First-principles data

lithium hafnium bromide (Li₂HfBr₆) [P-31c, no. 163] by hybrid DFT (HSE06) => calculated bandgap energy 4.32 eV
Sr2Ni2GeN [Immm] by DFT (r2SCAN) => abs(CQ) for Ni 8.94 MHz, highest zero-field quadrupole resonance frequency of the Ni nuclei 4.71 MHz, zz component of the Ge electric-field-gradient tensor in its principal axis system -7.37 ×10²¹ V/m², Ge-site field-gradient asymmetry parameter 0.62, abs(CQ) for Ge 34.9 MHz, highest zero-field quadrupole resonance frequency of the Ge nuclei 5.63 MHz